Calculated properties

Crystal, Symmetry, Method, Calculated electronic band gap [eV], experiment
Cs3ScICl5, C2/c, hybrid DFT (HSE06), 4.42, -
SnGeO₃, P2₁2₁2₁, HSE06+D3, 3.81, -
SrMg₂Sb₂, P3̄m1, hybrid DFT (HSE06), 1.51, -
D03 LaMg₃, -, DFT (r2SCAN), 0.00, "band gap = 0 eV (a metal, no gap)"